Computed values

1. FeZnGe in Pmmm, no. 47: r2SCAN meta-GGA electrons per atom (filled shells, Fe 3d) 7.0, band centre from the Fermi level (filled shells, Fe 3d) -2.30 eV, electrons per atom (filled shells, Zn 3d) 10, band centre from the Fermi level (filled shells, Zn 3d) -7.06 eV, electrons per atom (filled shells, Ge 4s) 1.5, band centre from the Fermi level (filled shells, Ge 4s) -9.11 eV
2. Mn5O8 in C2/m, no. 12: r²SCAN+U formation energy -2.0 eV per atom
3. Pd6BP in P-31c, no. 163: r2SCAN meta-GGA formation energy -0.4 eV per atom
4. MgRhP in P-62m, no. 189: r2SCAN meta-GGA nearest neighbours (Rh–P) 2.42 Å, nearest neighbours (Mg–P) 2.66 Å
5. MnO(SO4) in P-1, no. 2: r²SCAN+U hole mass (along c) 0.40 m_e
6. ZrNb2C3 in Immm, no. 71: r2SCAN meta-GGA mean Bader basin volume (Zr) 10.8 Å³, mean Bader basin volume (Nb) 11.2 Å³, mean Bader basin volume (C) 12.5 Å³
7. GdRu2B2 in Fddd, no. 70: r2SCAN meta-GGA electrons per atom (filled shells, B 2p) 2.3, band centre from the Fermi level (filled shells, B 2p) -3.27 eV
8. Sr2Pd5Si4 in Cmce: r2SCAN meta-GGA electrons per atom (filled shells, Pd 4d) 9.3, band centre from the Fermi level (filled shells, Pd 4d) -3.95 eV, electrons per atom (filled shells, Si 3p) 3.0, band centre from the Fermi level (filled shells, Si 3p) -3.62 eV
9. NaNb2O4(PO4) in P2_12_12_1, no. 19: r2SCAN meta-GGA energy above hull 0.0 meV/atom, cohesive energy 6.07 eV/atom, density 3.76 g/cm³
10. YbNb2O6 in C2/m, no. 12: r2SCAN meta-GGA calculated band gap with spin-orbit coupling 0.00 eV
11. Ca4Pd3 in C2/c, no. 15: r2SCAN meta-GGA plasma frequency 3.08 eV, rms Fermi velocity 4.47 ×10⁵ m/s, resistivity times mean free path 25.2 ×10⁻¹⁶ Ω m², lowest plasma frequency 2.66 eV, highest plasma frequency 3.64 eV, resistivity times mean free path along best axis 17.9 ×10⁻¹⁶ Ω m²
12. Ti2Nb6Pt in C2/m, no. 12: r2SCAN meta-GGA field gradient Vzz (Ti) 2.06 ×10²¹ V/m², field gradient's asymmetry (Ti) 0.34, quadrupole coupling size (Ti) 12.3 MHz, highest NQR line (Ti) 2.61 MHz